Computed values

We ran MACE-MPA-0 (machine-learned potential) on NiPdGe2 (Pmn2_1) and found that its ΔH_mix relative to NiGe (Pnma) and PdGe (Pnma) is 39.57 meV atom⁻¹.
When an isolated sheet of ScBr2I (C2/m) (2 layers) is calculated with rVV10, the cleavage energy is 0.26 J/m2.